| Compound | Case | Theory | Remark | Nuclear quadrupole coupling constant C_Q of ¹⁷O [MHz] |
|---|---|---|---|---|
| amorphous InGaZnO4 (cooled at 3 K/ps) | O atom (bonded to 1 In and 2 Ga at 1.84 to 2.32 Å), defect-free, quenched sample 8 | HSE06 on r2SCAN geometries | such values missed their lab check; a learned potential made the glass | 4.15 |